Cu4ZrSnO6 (Cm); DFT-HSE06; calculated bandgap energy: 0.98 eV
Cd5Hg2S7 (R3m), lattice fixed to that of Cd5Hg2Se7; DFT-HSE06; calculated bandgap energy: 1.09 eV
Ag2Al (I4/mmm); DFT-HSE06; calculated bandgap energy: 0.00 eV
SrSn3Ti4O12 (Amm2), at 4 GPa; DFT-PBEsol; calculated bandgap energy: 0.93 eV
C2H6Ca (P2_1/c); HSE06+D3(BJ); calculated bandgap energy: 4.56 eV
C4H4FN3O (P21/c), at 6 GPa; DFT (LDA); calculated bandgap energy: 3.03 eV
UGeO4 (I4_1/amd); DFT-HSE06 (remark: doubtful); calculated bandgap energy: 2.39 eV
SnGeSe2 (Pm), under uniaxial strain of +1.5% in the [010] direction, other dimensions fixed; r2SCAN+rVV10; calculated bandgap energy: 1.02 eV
PdPt4 (C2/m), at 12 GPa; OFR2; calculated bandgap energy: 0.00 eV
cubic SrNbO3, -1% (001) biaxial strain; TPSS; calculated bandgap energy: 0.00 eV
TlVF8 (Amm2), -1% uniaxial deformation along [001]; M06-SX; calculated bandgap energy: 3.80 eV
indium(I) selenide (In2Se) (Pnnm); WC; calculated bandgap energy: 0.00 eV
anti-CdI2-type Ti2O (P-3m1), +0.5% uniaxial strain along [0001]; DFT-r2SCAN; calculated bandgap energy: 0.00 eV
CaMg2MnSe4 (Fmmm); MN15; calculated bandgap energy: 4.03 eV
BaGa2P2O7 (R32); DFT-HSE06 (remark: doubtful: the cell's symmetry or starting geometry may have kept it from a lower structure); calculated bandgap energy: 4.47 eV
Ga5N4P (I-4m2), lattice fixed to that of Al5N4P; DFT-PBEsol; calculated bandgap energy: 0.00 eV
fcc Ar (Fm-3m), at 1.5 GPa; DSH; calculated bandgap energy: 14.37 eV [experiment: Ar (fcc, Fm-3m) at ambient pressure: band gap = 14.15 eV]
MgGa2Se2S2 (C2), on the lattice of MgAl2Se2S2; MS2; calculated bandgap energy: 2.13 eV
Ag2AlGaTe4 (Pc); DFT-r2SCAN; calculated bandgap energy: 1.02 eV
ZrNi5Ag2 (I4/mmm); DFT-PBEsol; calculated bandgap energy: 0.00 eV
C14H8S6 (P2_1/c), at 2 GPa; r2SCAN+D4; calculated bandgap energy: 0.95 eV
nickel tungstate (NiWO4) (P2/c), -2% (010) biaxial strain; LAK; calculated bandgap energy: 1.90 eV [experiment: unstrained NiWO4 (wolframite, P2/c): band gap = 2.97 eV]
CrNi7 (P4/mmm); PBEsol+DMFT; calculated bandgap energy: 0.00 eV
ZrNbCN (Pmma), -0.5% (001) biaxial strain; HISS; calculated bandgap energy: 0.00 eV
Rb2Cu2STe (Amm2); DD-RSH-CAM; calculated bandgap energy: 3.43 eV
Tl2GeClBr5 (I4mm); DFT-r2SCAN; calculated bandgap energy: 1.02 eV
In8NAs7 (R3), [1-100], [0001] shear strain component = +3%; DFT-r2SCAN; calculated bandgap energy: 0.00 eV
ScCu2Si2 (I4/mmm), at 16 GPa; DFT-PBEsol; calculated bandgap energy: 0.00 eV
iron diselenide (FeSe2) (C2/m); DFT (LDA) (remark: doubtful: the gap is so narrow that the bands may be crossed or inverted); calculated bandgap energy: 0.13 eV [experiment: FeSe2 (Pnnm): band gap = 0.9 eV]
HfCuSn (P-62m); DFT (LDA); calculated bandgap energy: 0.00 eV
Sr3Mg2Ag2Bi4 (P-3m1), +2.4% biaxial strain in the (0001) plane; DFT (LDA); calculated bandgap energy: 0.00 eV
C4H20B4I2N2O6 (P-1), at 3 GPa; HISS+SOC; calculated bandgap energy: 4.55 eV